PdZn (P213) by HSE06 → calculated electronic band gap 0.00 eV
InGa3P3Sb (Pm), [010]–[100] shear strain: +6.75% by PBE0 → calculated electronic band gap 1.11 eV
Ba2Zn (Amm2), same cell size and shape as Ba2Au by LDA → calculated electronic band gap 0.00 eV
K2RbBiF6 (R3) by HSE06 → calculated electronic band gap 6.25 eV
Ga6AlAsSb6 (Imm2), ε_[100] = +1%, uniaxial by HISS+SOC → calculated electronic band gap 1.15 eV
SrBr3 (P-1) by GW (G0W0 from r2SCAN) → calculated electronic band gap 3.78 eV
Sr2CaO3 (P-3m1) by WC → calculated electronic band gap 3.26 eV
O1-NiO2 (P-3m1) by HSE06+D3 → calculated electronic band gap 2.66 eV
BaCaSi (Pnma) by LAK → calculated electronic band gap 0.56 eV
Zn3AsCl2I (Pm) by DD-RSH-CAM → calculated electronic band gap 3.02 eV
RbNaCd2P2 (P4mm), same cell size and shape as RbNaMg2P2 by HSE06 → calculated electronic band gap 0.90 eV
BaMn2Ge2 (I4/mmm) by PBEsol+DMFT → calculated electronic band gap 0.00 eV